First-principles data

According to ωB97X-D3(BJ), gaseous MoCl(NCMe)2 (name: bis(acetonitrile)chloromolybdenum) has a r(Mo-N) (center to ligand) of 1.974 Å, an angle between the Mo–Cl and Mo–N bonds of 121 deg and an angle between two Mo–N bonds of 115 deg.

At the HISS level, a gallium dangling bond back-bonded to three nitrogen atoms near the interface of SiO2 on polar Al0.25Ga0.75N faces (0.6 Å into the Al0.25Ga0.75N from interface 1, the metal face, (0001), of Al0.25Ga0.75N against SiO2, total charge 0, reaction: among the atoms of Ga-H + H′2, a step that breaks Ga-H and H-H and forms Ga-O and H-H) (remark: one path at one site in one model; the H2 is bound to the site; not checked against measurements) shows an energy of the reaction's starting structure, taking the isolated uncharged passivated site plus H2 in vacuum as zero of -0.38 eV.

According to PBEsol ΔSCF on r2SCAN+rVV10 geometries, a C atom (in C4F5; bonded to 2 C and F; C-C 1.35 to 1.43 Å, C-F 1.37 Å) of reacted hexafluorobutadiene (split into F (on Hf) and C4F5 (on O)) on hydroxylated monoclinic HfO2(-111) slab carrying 2.3 terminal OH groups, 2.3 bridging OH groups and 2.3 H2O molecules per square nanometer of surface (coverage 0.76 per nm²) (remark: its lab check passed, but had no case like this; other products may be lower) has a binding energy Eb of the carbon 1s level with respect to the vacuum level of the surface without adsorbates (calibrated to one measured line) of 291.39 eV.

At the r2SCAN with a full core hole level, an O atom (neighbours Ga at 1.81 Å (which has 3 O), Ga at 1.91 Å (4 O), In at 2.22 Å (5 O); 3.14 Å from the defect) at an O vacancy (charge +2; the missing O was bonded to 1 In and 1 Ga; nearest metals In at 2.4 Å, Ga at 2.5 Å, In at 3.0 Å, Ga at 3.3 Å and Zn at 3.3 Å) in low-density amorphous InGaZnO4 (4.75 g/cm³) (1 eV broadening, energy scale calibrated to ZnO's measured peak) (remark: not checked against measurements; a learned potential made the glass; includes a lasting rearrangement of the glass) shows a peak absorption cross section at the oxygen K edge (1st peak out of 2) of 1.43 Mb and a X-ray absorption cross-section σ at the 2nd of 2 O K-edge peaks of 0.74 Mb.

According to ωB97M-V//ωB97X-D3(BJ), the gas-phase dissociation CrCpF⁻ → CrCp⁻ + F (remark: not checked against measurements) has a dissociation energy at 0 K of 5.69 eV.

At the HSE06 on r2SCAN geometries level, a single interstitial Ge atom in a-Si2N2O (charge +2, Fermi level at mid-gap, mean over cells' lowest sites) (remark: not checked against measurements; a learned potential made the glass; the guest binds to a flaw of the glass in some cells) shows a solution energy referenced to the isolated Ge atom of -0.73 eV.

At the HSE06 level, oxygen interstitial near the interface between monoclinic HfO2(001) and amorphous SiO2 (2.1 Å into the monoclinic HfO2 from interface 1, bonded to 1 O at charge +2, bonded to 1 Hf + 2 Si at charge -2, Fermi level at the VBM of monoclinic HfO2, against O2 molecules) (remark: one site in one model; includes a wider rearrangement of the stack; the defect moves or rebonds away from this site; not converged with the cell's size; not checked against measurements) shows a formation energy of the defect with charge q = 0 of 0.66 eV and a formation energy of the defect with charge q = -2 of 5.36 eV.

According to ωB97M-V/SMD//B3LYP-D4 with no outer waters, the [HgBr(H2O)4]⁺ cation in water (distorted square pyramidal, singlet) has a highest occupied MO energy of -10.200 eV, a LUMO energy (may be a diffuse state) of -0.363 eV, a continuum solvation energy of -339.4 kJ/mol and a dipole moment μ about the centre of mass of 12.21 D.

According to RPBE on PBEsol geometries, interstitial W at the ⟨100⟩ edge dislocation in W (space group Im-3m) (Burgers vector ⟨100⟩, line along ⟨011⟩, glide plane (011), one defect per 8.9 Å of line) (remark: the same calculation in r2SCAN missed its lab check; may not be converged with the cell's size) has a binding energy to the dislocation (positive = attractive) of 10.79 eV.

According to r2SCAN, an O atom (bonded to 2 In and 2 Zn; 3.83 Å from the defect) at an O vacancy holding one H (charge -1; as H on metal; the missing O was bonded to 2 In and 2 Zn; nearest metals Zn at 1.5 Å, In at 1.7 Å, Zn at 2.1 Å, In at 2.5 Å and In at 3.5 Å) in amorphous In-Ga-Zn-O (In:Ga:Zn = 2:1:3) (remark: not checked against measurements; a learned potential made the glass; it may ionize in a larger cell; metals trap two of the electrons, and in HSE06 such forms are almost never as stable as charge +1; without the cell's charged background, about 0.2 eV higher per unit of positive charge; with the core hole its sign may differ) has an O 1s binding energy shift in the initial-state approximation, relative to the O mean in the pristine film of 0.57 eV and an initial-state oxygen 1s core-electron binding energy minus that of the same atom without the defect of -0.26 eV.

According to r2SCAN, NbN (space group Fm-3m) (in compression along [110], other stresses relaxed) (remark: in r2SCAN the structure is unstable, or nearly so, even before it's strained) has a true stress in compression at 7% strain of 12.5 GPa and a true stress in compression at 8% strain of 10.5 GPa.

According to HSE06 at r2SCAN's lattice, a C–Sn defect pair (C_O–Sn_In) in bixbyite indium sesquioxide (charge 0, C1 symmetry) has a length of the defect's C-Sn bond of 2.113 Å.